First-principles data

We ran DFT-PBEsol on CoPdNi3 (space group Cm) and found that its longitudinal sound velocity v_l (polycrystalline) is 5.924 km s⁻¹, its transverse wave speed c_T in a polycrystalline solid is 3.104 km s⁻¹ and its Debye temperature from elastic constants is 460.1 K.
When rhombohedral Zn₂Al₃GaSe₈ (zinc aluminum gallium selenide) (space group No. 166) is calculated with DFT-r2SCAN, the longitudinal sound velocity v_l (polycrystalline) is 4.972 km s⁻¹, the transverse wave speed c_T in a polycrystalline solid is 2.712 km s⁻¹ and the Debye temperature from elastic constants is 324.6 K.
We ran DFT-HSE06 on hexagonal Zr₆RuInSi (zirconium ruthenium indium silicide) (space group No. 174) and found that its longitudinal sound velocity v_l (polycrystalline) is 5.038 km s⁻¹, its transverse wave speed c_T in a polycrystalline solid is 2.633 km s⁻¹ and its Debye temperature from elastic constants is 319.2 K.
When Ba2Ag4Sn3Ge (space group Amm2) is calculated with DFT-PBEsol, the longitudinal sound velocity v_l (polycrystalline) is 3.622 km s⁻¹, the transverse wave speed c_T in a polycrystalline solid is 1.950 km s⁻¹ and the Debye temperature from elastic constants is 221.6 K.
When monoclinic Ru-Co-Ni compound Ru₃Co₂Ni₂ (space group No. 8) is calculated with DFT-PBEsol, the longitudinal sound velocity v_l (polycrystalline) is 6.523 km s⁻¹, the transverse wave speed c_T in a polycrystalline solid is 3.634 km s⁻¹ and the Debye temperature from elastic constants is 531.3 K.
We ran DFT-PBEsol on monoclinic Y₃Sc₂GaSe₆ (yttrium scandium gallium selenide) (space group No. 8) and found that its longitudinal sound velocity v_l (polycrystalline) is 4.758 km s⁻¹, its transverse wave speed c_T in a polycrystalline solid is 2.733 km s⁻¹ and its Debye temperature from elastic constants is 321.8 K.
When monoclinic Mn-Pd compound MnPd₁₀ (space group No. 12) is calculated with DFT-PBEsol, the longitudinal sound velocity v_l (polycrystalline) is 4.874 km s⁻¹, the transverse wave speed c_T in a polycrystalline solid is 2.302 km s⁻¹ and the Debye temperature from elastic constants is 316.6 K.
We ran DFT-PBEsol on orthorhombic Li₉Sb₂As (space group No. 71) and found that its longitudinal sound velocity v_l (polycrystalline) is 4.763 km s⁻¹, its transverse wave speed c_T in a polycrystalline solid is 3.004 km s⁻¹ and its Debye temperature from elastic constants is 389.8 K.